Simulation summary

[PET-MAD-S 1.6+D3(BJ) (machine-learned potential)] Ge2Hf3SiN8 in Pm, #6 (remark: doubtful: the cell and its end members may not have kept one structure): energy of mixing from GeSi2N4 and GeHf2N4 in the P21/m structure = 83.22 meV/atom
[PET-MAD-S 1.6+D3(BJ) (machine-learned potential)] Ge2HfSi3N8 in Pm, #6 (remark: doubtful: the cell and its end members may not have kept one structure): energy of mixing from GeSi2N4 and GeHf2N4 in the P21/m structure = 96.85 meV/atom